First-principles data

1T-TiSeS / r2SCAN+rVV10 / volume 20.7 Å³/atom
Rb2GdScO4 (Pnnm) / r2SCAN+rVV10 / volume 15.9 Å³/atom
SrAg2SiS4 (I-42m) / r2SCAN+rVV10 / volume 21.5 Å³/atom
Bi3O3(AsO4) (R3m) / r²SCAN / volume 15.5 Å³/atom
Co2HfSi (P63/mmc) / r²SCAN / volume 13.4 Å³/atom
KZr2RhIr3PdAl2SbAs (P3m1) / r²SCAN / volume 19.2 Å³/atom
CdBeSi2N4 (I-4) / HSE / volume 10.0 Å³/atom
Na3Zn4InF12 (Pm) / r2SCAN+rVV10 / volume 12.1 Å³/atom